1. ordered W0.5Mo0.5O2 [No. 65], temperature: 100: Boltzmann equation in r²SCAN+U average frequency-normalised phonon broadening at 100 K from r2SCAN+U Boltzmann transport calculations 0.09 %, proportion of κ_lat due to intermode phonon tunnelling at 100 K (Boltzmann transport, r²SCAN+U) 0.02 %